Simulation summary

TiCoGe (P-62m), +3.6% biaxial strain in the (0001) plane, other dimensions held by BEEF-vdW => computed band gap 0.00 eV
MnSn4 (Im-3m, no. 229) by r2SCAN => computed band gap 0.00 eV
Tl2GaAl2N5 (I-4m2, no. 119) by HSE06 => computed band gap 0.97 eV
YWO4 (Cmmm, no. 65), biaxially strained by -3% in the (001) plane by PBEsol => mean atomic volume 12.4 Å³/atom
Ta2TiSnS8 (P-1, no. 2) by rev-vdW-DF2 => density of states within about 0.4 eV of the Fermi energy 0.398 states/eV per atom
CaTi2Au3 (P4/mmm) by r2SCAN (remark: doubtful) => mean atomic volume 19.1 Å³/atom
Ti3TaC (Pm-3m) by HSE06 => density of states within about 0.2 eV of the Fermi energy 0.852 states/eV per atom, Voigt–Reuss–Hill shear modulus 78.72 GPa, polycrystalline Young's modulus (Hill) 206.1 GPa, single-crystal elastic constant C11 282.8 GPa, single-crystal elastic constant C12 128.6 GPa, single-crystal elastic constant C44 79.80 GPa
TaMo5 (Cmmm) by TPSS => mean atomic volume 16.0 Å³/atom
CdHfN2 (R-3m, no. 166) by HSE06 => computed minimum direct energy gap 2.064 eV
Ba3Sc4O9 (R-3) by PBEsol (remark: doubtful: the cell's symmetry or starting geometry may have kept it from a lower structure) => softest optical mode frequency at q = 0 (negative if unstable) -62.79 cm^-1, ⟨ε∞⟩ 4.767
KMg4Sb3 (R-3m, no. 166), biaxially strained by +1% in the (0001) plane by WC => mean atomic volume 30.6 Å³/atom
TiRu2RhAl2 (Cmmm, no. 65) by WC => density of states within about 0.2 eV of the Fermi energy 0.412 states/eV per atom